Computed values

near-interfacial N_i defect in an a-Al₂O₃/a-InGa₃Zn₂O₈ stack, 0.7 Å into the amorphous InGa3Zn2O8 from interface 2, bonded to 1 In + 2 O at charge +3, bonded to 1 Ga + 1 O + 2 Zn at charge -1 by HSE (remark: one site in one model; this method missed its lab check) -> isotropic N-14 hyperfine coupling of the atom with the most spin (charge state 0) 36.6 MHz
vacant Ga site near the interface of pseudomorphic Al₀.₅Ga₀.₅N on GaN(0001), 1.6 Å into Al₀.₅Ga₀.₅N from interface 1, Ga-face (0001) GaN against Al₀.₅Ga₀.₅N, site bonded to 4 N by HSE (remark: one site in one model; this method missed its lab check) -> isotropic N-14 hyperfine coupling of the atom with the most spin (charge state 0) 10.3 MHz
V_O+NH near the interface of amorphous Al₂O₃ on amorphous InGaZnO₄, 1.5 Å into the a-InGaZnO₄ from interface 1 by HSE (remark: one site in one model; the passivant doesn't stay bonded at the defect; this method missed its lab check) -> isotropic N-14 hyperfine coupling of the atom with the most spin (charge state +5) 41.4 MHz